DFT results

| crystal | space group | case | functional | result |
|---|---|---|---|---|
| Rb₂HgP | R-3m, no. 166 | (01-12)-oriented surface | r²SCAN+rVV10 | surface energy 0.34 J/m² |
| SnSi₅ | P-3m1, no. 164 | - | r2SCAN meta-GGA | density 3.33 g/cm³; energy above competing phases 54 meV/atom; cohesive energy 4.38 eV/atom; states at Fermi level 0.09 per eV per atom |